Calculations on Si: the Si(001) surface with 2 C and 1 O added, structure c2a969 with PBEsol yield an energy from the start of -0.07 eV.
With PBEsol, we obtain for HfO2: the (−111) surface of monoclinic HfO2 with 1 C, 1 O and 2 H added, structure 9de0ea an energy from the start of -3.32 eV.